* clean GaN(0001)-2×2 with Ga adatoms, neutral P atom on N's site, 1.05 nm² cell: r²SCAN+rVV10 (remark: this method missed its lab check; includes a rearrangement of the surface) ΔE_seg (L6 → L4), <0 favourable -0.44 eV